{"formula": "ML SnS2/ML Ga2Se3 vdW heterostructure (Ga2Se3 in the polar α-In2Se3 phase)", "case": "1×1 SnS2 overlayer on the sixfold side of a 1×1 polar layer strained to match it, polarization directed away from the overlayer", "xc": "HSE06 on r2SCAN+rVV10 geometries", "remark": "not checked against measurements", "VBM energy at 0.24 of the Γ→M path referenced to the vacuum level above [eV]": -6.362, "fraction of the VBM state localized on layer 1 from the bottom [%]": 100, "fraction of the VBM state localized on layer 2 from the bottom [%]": 0.00, "M-point conduction-band minimum (CBM) measured from the upper-surface vacuum level [eV]": -4.947, "share of the CBM partial charge density in layer 1 from the bottom [%]": 5, "share of the CBM partial charge density in layer 2 from the bottom [%]": 95}
{"formula": "the reaction 2 RuH2(PF3)4(g) + Si3H8(g) → Ru2Si3(s) + 8 PF3(g) + 6 H2(g)", "xc": "ωB97M-V with measured sublimation enthalpies and rev-vdW-DF2's formation energy of the solid", "remark": "this method missed its lab check", "ΔH_298K for the reaction [eV]": 0.03}